We ran r²SCAN+rVV10 on the potassium mercury aluminum selenide KHg2AlSe4 (I222, no. 23) and found that its E_form is -0.77 eV per atom.

When C20H34N4O8 (P-1) is calculated with r²SCAN+rVV10, the E_form is -0.41 eV per atom.

We ran r2SCAN meta-GGA on the Sc-Mg-Hf compound Sc2Mg2Hf (I4/mmm, no. 139) and found that its E_form is -0.03 eV per atom.

When Nb5Ru6Al (Immm) is calculated with r2SCAN meta-GGA, the E_form is -0.39 eV per atom.

We ran r2SCAN meta-GGA on F1 H3 K1 O3 P1 (P2_1/c, no. 14) and found that its E_form is -1.77 eV per atom.

When Sc2NiIr5B2 (P4/mbm) is calculated with r2SCAN meta-GGA, the E_form is -0.75 eV per atom.

We ran r²SCAN+rVV10 on the barium silver phosphide Ba6AgP2 (P-31m, no. 162) and found that its E_form is -0.69 eV per atom.

We ran r2SCAN meta-GGA on La8Co3Au2 (C2/m) and found that its E_form is -0.21 eV per atom.